Computed values

[DFT-r2SCAN] Al₃NiHf₂ (10-11) surface (R-3m, rhombohedral) (remark: on the Hf side of (10−11), C next to Al and Hf, O to Hf, at a higher saddle than the lowest, with the bond at 1.98 Å): transition-state energy for splitting CO in r2SCAN = -1.596 eV